First-principles data

Ba8ZnGe2 (space group No. 12) was studied in DFT (r2SCAN), where its barium 5d density of states at the Fermi energy per eV per barium atom equals 0.37, its zinc 3d density of states at the Fermi energy per eV per zinc atom equals 0.003, its germanium 4s density of states at the Fermi energy per eV per germanium atom equals 0.012 and its germanium 4p density of states at the Fermi energy per eV per germanium atom equals 0.10. Cr6GaAl (space group No. 200) was studied in DFT (r2SCAN), where its chromium 3d density of states at the Fermi energy per eV per chromium atom equals 0.34, its gallium 4s density of states at the Fermi energy per eV per gallium atom equals 0.037, its gallium 4p density of states at the Fermi energy per eV per gallium atom equals 0.24 and its aluminum 3p density of states at the Fermi energy per eV per aluminum atom equals 0.22. Within DFT (r2SCAN), GdCuSb2 (space group No. 129) is found to have a gadolinium 5d density of states at the Fermi energy per eV per gadolinium atom of 0.22, a gadolinium 4f density of states at the Fermi energy per eV per gadolinium atom of 0.071, a copper 3d density of states at the Fermi energy per eV per copper atom of 0.098, an antimony 5s density of states at the Fermi energy per eV per antimony atom of 0.024 and an antimony 5p density of states at the Fermi energy per eV per antimony atom of 0.35. CaCuZn (space group No. 51) was studied in DFT (r2SCAN), where its calcium 3d density of states at the Fermi energy per eV per calcium atom equals 0.49, its copper 3d density of states at the Fermi energy per eV per copper atom equals 0.065 and its zinc 3d density of states at the Fermi energy per eV per zinc atom equals 0.006.